1. PtCaGe (space group P-62m, #189), (10-10) facet, 18.2-Å-thick slab: HSE06 hybrid DFT (remark: doubtful: it includes the strain energy of another functional's geometry) surface energy 0.98 J/m²
2. AlKS$_{2}$ (space group C2/c, #15), (001) facet, 5.1-Å-thick slab: r2SCAN meta-GGA (remark: doubtful: the cells may differ in a second way, such as a distortion that only some of them made, so their differences needn't come from the stated change) surface energy 0.33 J/m²
3. AuCa$_{2}$N (space group Cmcm, #63), (110) facet, 10.3-Å-thick slab: PET-OMat-S (machine-learned potential) surface energy 0.92 J/m²
4. CoRu$_{3}$V$_{4}$ (space group P4/mmm, #123), (110) facet, 8.4-Å-thick slab: r2SCAN meta-GGA (remark: doubtful) surface energy 2.62 J/m²
5. AlBP$_{2}$ (space group Pmn2$_{1}$, #31), (100) facet, 5.2-Å-thick slab: GGA-PBEsol surface energy 0.93 J/m²
6. GaIn$_{2}$Mg (space group I-4m2, #119), (110) facet, 4.4-Å-thick slab: optB88-vdW (remark: doubtful: it includes the strain energy of another functional's geometry) surface energy 0.59 J/m²
7. Pd$_{2}$CaPAs (space group I4mm, #107), (100) facet, 8.4-Å-thick slab: rMS-RPBEl (remark: doubtful: it includes the strain energy of another functional's geometry) surface energy 0.80 J/m²
8. PtGe2 (space group Pnnm), (110) surface, 4.2 Å film: HSE06 hybrid DFT (remark: doubtful: it includes the strain energy of another functional's geometry) surface energy 1.02 J/m²
9. Mn$_{2}$V$_{6}$Ti (space group C2/m, #12), (100) facet, 13.2-Å-thick slab: HSE06 hybrid DFT (remark: doubtful: it includes the strain energy of another functional's geometry) surface energy 3.39 J/m²
10. TiZr$_{2}$HfN$_{4}$ (space group P-6m2, #187), (11-20) facet, 6.2-Å-thick slab: MACE-MPA-0 (machine-learned potential) surface energy 2.21 J/m²
11. Sn$_{2}$AuRh (space group P-3m1, #164), (11-20) facet, 10.4-Å-thick slab: r2SCAN+rVV10 (remark: doubtful: it includes the strain energy of another functional's geometry) surface energy 1.28 J/m²
12. K$_{2}$CsAt$_{3}$ (space group P-3m1, #164), (10-10) facet, 9.0-Å-thick slab: r2SCAN meta-GGA surface energy 0.25 J/m²
13. Zn$_{3}$FeSc$_{4}$ (space group P4/mmm, #123), (110) facet, 9.1-Å-thick slab: GGA-PBEsol surface energy 1.54 J/m²
14. VTi$_{3}$ (space group Cmcm, #63), (110) facet, 10.8-Å-thick slab: SCAN+rVV10 (remark: doubtful: it includes the strain energy of another functional's geometry) surface energy 2.36 J/m²
15. Cu4Al3 (space group R3m), (11-20) surface, 4.1 Å film: PET-OMat-S (machine-learned potential) surface energy 1.30 J/m²
16. NbCuSn (space group Pnma), (010) surface, 5.8 Å film: HSE06 hybrid DFT (remark: doubtful: it includes the strain energy of another functional's geometry) surface energy 1.61 J/m²
17. δ-AlLiO$_{2}$, (110) facet, 9.6-Å-thick slab: SCAN+rVV10 (remark: doubtful: it includes the strain energy of another functional's geometry) surface energy 2.42 J/m²
18. Rh$_{2}$Sc$_{3}$ (space group P-3m1, #164), (0001) facet, 11.0-Å-thick slab: PET-OMat-S (machine-learned potential) surface energy 0.87 J/m²
19. ordered Ga$_{0.6}$Al$_{0.4}$P (space group Imm2, #44), (100) facet, 7.7-Å-thick slab: TPSS (remark: doubtful: it includes the strain energy of another functional's geometry) surface energy 0.81 J/m²
20. WP$_{4}$ (space group C2/c, #15), (001) facet, 8.1-Å-thick slab: r2SCAN+SOC surface energy 1.08 J/m²
21. Zn$_{2}$ZrMg (space group P4/mmm, #123), (110) facet, 8.7-Å-thick slab: DFT-LDA (remark: doubtful: it includes the strain energy of another functional's geometry) surface energy 1.61 J/m²
22. Ni$_{2}$CoFe$_{2}$Mn (space group P4mm, #99), (110) facet, 3.5-Å-thick slab: MEAM (force field) surface energy 1.96 J/m²
23. YLaO$_{2}$ (space group R-3m, #166), (10-10) facet, 11.0-Å-thick slab: HSE12s (remark: doubtful: it includes the strain energy of another functional's geometry) surface energy 0.76 J/m²
24. AuFeSb$_{4}$ (space group P2$_{1}$/c, #14), (001) facet, 12.9-Å-thick slab: r2SCAN meta-GGA surface energy 0.57 J/m²